According to DD-PBE0 on HSE06 geometries, a substitutional copper impurity at the boron site in cubic boron nitride (charge +1, spin 3/2, about Td symmetry, nucleus: B with 4 N at 1.55 to 1.57 Å, 4.44 Å from the atom with the most spin, mean of 12 alike) has an isotropic component of the boron-11 hyperfine interaction of -0.68 MHz, a dipolar hyperfine coupling T of ¹¹B (A∥ = a<sub>iso</sub> + 2T) of 0.28 MHz, a C<sub>Q</sub>(¹¹B) of -0.14 MHz and a Voronoi atomic spin population ρ of -0.002 electrons.